crystal	case	theory	remark	result
reaction Rh(C2H4)2(acac)* → Rh(C2H4)(acac)* + C2H4* on Rh(211) precovered with 11.2 B per nm²	1.78 nm² cell, acac: acetylacetonate	rev-vdW-DF2	this method missed its lab check on clean surfaces' barriers; DFT didn't follow the whole path	activation energy from the adsorbed reactant 0.11 eV; transition-state energy relative to the gas-phase reactant -2.63 eV
the reaction CHC* → C2* + H* on Sc/Si-terminated ScSi(010) (axes c < a < b)	-	rev-vdW-DF2	this method missed its lab check	activation energy from the adsorbed reactant 0.83 eV
CH2OH* dissociation to HCHO* + H* on the (110) face of Al-terminated D0₂₃ (ZrAl3-type) ZrAl3	-	optB88-vdW//rev-vdW-DF2	the same calculation in rev-vdW-DF2 missed its lab check	activation energy from the adsorbed reactant 0.83 eV
the reaction Ni(iPr-amd)2* → Ni(CH3CH(CH2)NC(CH3)NCH(CH3)CH3)(iPr-amd)* + H* on Al/Ni-terminated NiAl(110) precovered with 1.8 CH3CH(CH2)CH3 per nm²	1.64 nm² cell, iPr-amd: N,N'-diisopropylacetamidinate	r²SCAN+rVV10//rev-vdW-DF2	the same calculation in rev-vdW-DF2 missed its lab check on clean surfaces' barriers	activation energy from the adsorbed reactant 0.96 eV
transfer of H from adsorbed Ir(Me-amd)(CO)2 to the surface, giving Ir(CH3NC(CH3)NCH2)(CO)2* and H*, on Ir(111) carrying 7.4 O per nm²	1.61 nm² cell, Me-amd: N,N'-dimethylacetamidinate	r²SCAN+rVV10//rev-vdW-DF2	the same calculation in rev-vdW-DF2 missed its lab check on clean surfaces' barriers	activation energy from the adsorbed reactant 0.77 eV; transition-state energy relative to the gas-phase reactant -2.23 eV; difference in gas-referenced transition-state energy between the covered and clean surfaces (covered − clean) 1.33 eV
reaction AlH3(N(CH3)3)* → AlH3* + N(CH3)3* on Al-terminated Al3Ta(110) precovered with 17.9 Ta per nm²	1.4 nm² surface supercell	RPBE//rev-vdW-DF2	a bond is so stretched that an adsorbate may be little more than its pieces; an adsorbed state may be short-lived; it may split as it lands; further bonds break past the saddle	activation energy from the adsorbed reactant 0.91 eV
the reaction SiIOC(CH3)(CHC(CH3)(O))* → SiOC(CH3)(CHC(CH3)(O))* + I* on Ni/Si-terminated NiSi(010) (axes b < a < c)	-	optB88-vdW//rev-vdW-DF2	the same calculation in rev-vdW-DF2 missed its lab check; the saddle has no imaginary mode on a rigid slab	activation energy from the adsorbed reactant 0.70 eV
Mo(NH3)P(PF3)* dissociation to Mo(NH3)(PF3)* and P* on the Mo/N termination of β-Mo2N(001)	-	RPBE//rev-vdW-DF2	-	activation energy from the adsorbed reactant 0.57 eV